Computed values

HSE06 run on C (Fd-3m), Ge on C's site next to Mg on C's site, charge -1, spin 1/2, about Cs symmetry, nucleus: C with 3 C at 1.45 to 1.53 Å and 1 Mg at 1.84 Å, 2.25 Å from the atom with the most spin finished: smallest-magnitude principal value of the ¹³C hyperfine tensor = 90.7 MHz, middle principal component of the carbon-13 HFC tensor (ordered by magnitude) = 91.8 MHz, ¹³C hyperfine principal value A_zz (largest in magnitude) = 210 MHz, core contribution to A_iso(¹³C) = -46.8 MHz